Simulation summary

| Crystal | Space group | System | Functional | Result | experimental value |
|---|---|---|---|---|---|
| nickel(II) telluride | R3̄m | [11̄00] axis strained uniaxially by +1% | r²SCAN+D3(BJ) | lattice parameter a 3.840 Å; lattice constant c 19.80 Å; mass density 7.390 g/cm³; average nearest-neighbor distance 2.471 Å; minimum first-shell distance around Te 2.471 Å; longest Te bond length in the first coordination shell 2.510 Å | unstrained NiTe (imgreite, P63/mmc): density 8.47 g/cm³ (calculated from X-ray cell) |
| Br1 P1 Zn2 | P4̄m2 | - | PBEsol | lattice parameter a 4.038 Å; lattice constant c 5.582 Å; mass density 4.409 g/cm³; average nearest-neighbor distance 2.375 Å | - |